First-principles data

* breaking of the Ge-O bond in a cluster model of SiGe oxide, Ge(OH)3-OSi(OH)3, on reaction with HF in the aqueous phase, 3 additional explicit water molecules, 1 M etchant, associative mechanism: PBE0-D3(BJ)/SMD//B3LYP-D4 (remark: this method missed its lab check) Gibbs energy barrier at 25 °C (largest rise from the reactants or any minimum reached first) 28.3 kJ/mol, log10 of the Eyring rate per bond in s⁻¹ (25 °C, 1 mol/L of etchant) 7.8
* aqueous cleavage of the P-O bond of PO(OH)2-OPO(OH)2 (a cluster model of phosphosilicate glass) by water (helped by H3PO4), 3 extra explicit H2O, [etchant] = 1 M, direct route, no adduct: PBE0-D3(BJ)/SMD//B3LYP-D4 (remark: this method missed its lab check) Gibbs energy barrier at 25 °C (largest rise from the reactants or any minimum reached first) 124.4 kJ/mol, log10 of the Eyring rate per bond in s⁻¹ (25 °C, 1 mol/L of etchant) -9.0
* aqueous Si-N bond scission in Si(NHSiH3)2F-NHSiH3 (a cluster representing silicon nitride) by HF in the presence of H3O⁺, extra explicit H2O: 3, etchant: 1 mol/L, preassociated, mechanism: associative: PBE0-D3(BJ)/SMD//B3LYP-D4 (remark: this method missed its lab check; ωB97M-V's Si-N barriers are far below those from measured etch rates) Gibbs energy barrier at 25 °C (largest rise from the reactants or any minimum reached first) 38.7 kJ/mol, log10 of the Eyring rate per bond in s⁻¹ (25 °C, 1 mol/L of preassociated etchant) 6.0
* cleavage of the Si–Si bond in the Si cluster model Si(OH)3-SiH3 by aqueous OH⁻, 2 additional explicit water molecules, 1 M etchant, associative mechanism: ωB97M-V/C-PCM//B3LYP-D4 (remark: this method missed its lab check) Gibbs energy barrier at 25 °C (largest rise from the reactants or any minimum reached first) 43.8 kJ/mol, log10 of the Eyring rate per bond in s⁻¹ (25 °C, 1 mol/L of etchant) 5.1
* aqueous cleavage of the Si-C bond of SiF-CH2 at a corner of the cage Si4(CH2)6, whose other corners bear H (a cluster model of SiC) by water, in pure water, 3 extra waters treated explicitly, associative pathway other than the most favorable one found: PBE0-D3(BJ)/SMD//B3LYP-D4 (remark: this method missed its lab check) Gibbs energy barrier at 25 °C (largest rise from the reactants or any minimum reached first) 192.8 kJ/mol
* aqueous cleavage of the Si-Si bond of SiH-Si at a corner of a ten-atom cage cut from silicon and capped with H, as on a (111) face (a cluster model of silicon) by HF, plus 3 explicit H2O, etchant conc. 1 M, proceeding directly with no adduct on a path other than the lowest found: r2SCAN-D4/SMD//B3LYP-D4 (remark: this method missed its lab check) Gibbs energy barrier at 25 °C (largest rise from the reactants or any minimum reached first) 130.1 kJ/mol
* the aqueous cleavage of the Si-N bond of Si(NH2)3-NH2 (a cluster model of silicon nitride) by HF with H3PO4, 3 further explicit waters, etchant at 1 mol/L, its parts already together, an alternative to the lowest path found, associative path: ωB97M-V/C-PCM//B3LYP-D4 (remark: this method missed its lab check; ωB97M-V's Si-N barriers are far below those from measured etch rates) Gibbs energy barrier at 25 °C (largest rise from the reactants or any minimum reached first) 102.8 kJ/mol
* the aqueous cleavage of the Ge-Si bond of Ge(SiH3)2(OH)-SiH3 (a cluster model of SiGe) by HF2⁻, 3 further explicit waters, etchant at 1 mol/L, direct path with no adduct: ωB97M-V/SMD//B3LYP-D4 (remark: this method missed its lab check; a structure keeps a stray imaginary mode; ωB97M-V's barriers for Ge and SiGe are far above those from measured etch rates) Gibbs energy barrier at 25 °C (largest rise from the reactants or any minimum reached first) 147.4 kJ/mol, log10 of the Eyring rate per bond in s⁻¹ (25 °C, 1 mol/L of etchant) -13.0, log10 of the second-order Eyring rate constant per bond in L mol⁻¹ s⁻¹ (25 °C, dilute limit) -13.0